Within r²SCAN+rVV10, the etch step (*N)2SiF2 + HF(g) → (*N)SiF3 + *NH (HF breaking the Si-N back bond, with a neighbouring group of the surface as the proton's relay; once the site has reacted with 1 HF; the site also has a dative bond to *NH) on Si₃N₄ (amorphous, surface NH₂: 4.3 nm⁻², surface NH: 4.3 nm⁻²) (at the Si that starts bonded to F at 1.64, F at 1.68, N at 1.86, N at 1.96 and N at 1.97 Å, whose 1.86 Å bond breaks, 1.16 nm² cell) (remark: one patch of a glass that a learned potential made; one site of one small amorphous model; the surface is metastable, as it has a lower form) is found to have a Hirshfeld charge of the reacting F in the TS of -0.23 e.